Computed values

| compound | symmetry | system | theory | remark | result |
|---|---|---|---|---|---|
| CsCl-type InLa | - | - | DFT-r2SCAN | - | atomic volume 31 Å³ per atom |
| In3Sn | Cm | - | MACE-MPA-0 (machine-learned potential) | doubtful: it relaxed to a cell whose proportions differ from the given one's by over 8% | atomic volume 31 Å³ per atom |
| Hf2Mo3N8Ti3 | Pm | - | PET-MAD-S 1.6 (machine-learned potential) | - | shear modulus (VRH average) 117.9 GPa; isotropic Young's modulus in the Voigt–Reuss–Hill (VRH) scheme 308.9 GPa; VRH Poisson's ratio 0.310; polycrystalline longitudinal elastic wave velocity vl 6.887 km s⁻¹; transverse elastic wave velocity in the polycrystal 3.616 km s⁻¹; θD^el 552.3 K |
| As7Ga8P | P3m1 | -2.4% biaxial strain in (0001), no Poisson relaxation | DFT (LDA) | - | E_strain 16.60 meV per atom; average in-plane normal stress (+ tensile, − compressive) -5.224 GPa |
| GeSi5 | P3m1 | +2.25% biaxial strain in the (0001) plane, other dimensions held | GFN1-xTB (tight binding) | - | E_strain 12.94 meV per atom; average in-plane normal stress (+ tensile, − compressive) 3.826 GPa |
| O6PbSrTi2 | Pmm2 | - | DFT-PBEsol | - | atomic volume 12 Å³ per atom |
| HfSi4W | F222 | - | DFT-PBE | doubtful: it includes the strain energy of another functional's geometry | heat of formation -0.3 eV atom⁻¹ |
| Ag2In2SeTe3 | C2 | +2.4% biaxial strain in (001), no Poisson relaxation | DFT-PBEsol | - | E_strain 10.15 meV per atom; average in-plane normal stress (+ tensile, − compressive) 2.202 GPa |
| Fe2SbTe | P-6m2 | - | PET-OMat-S (machine-learned potential) | - | C44 51.20 GPa; VRH Poisson's ratio 0.074; polycrystalline longitudinal elastic wave velocity vl 3.510 km s⁻¹; transverse elastic wave velocity in the polycrystal 2.381 km s⁻¹; θD^el 294.0 K |
| C2Ge2Si3Sn | Pmm2 | - | DFT-PBEsol | - | longest C–neighbour distance in the first coordination sphere 2.031 Å |
| hexagonal Ta5Si3 | P63/mcm | - | DFT-PBEsol | - | D(E) averaged from about 0.4 eV below to about 0.4 eV above EF 0.618 states/eV per atom |
| Al4S2SeTe | P3m1 | - | r²SCAN+D3(BJ) | - | heat of formation -0.8 eV atom⁻¹ |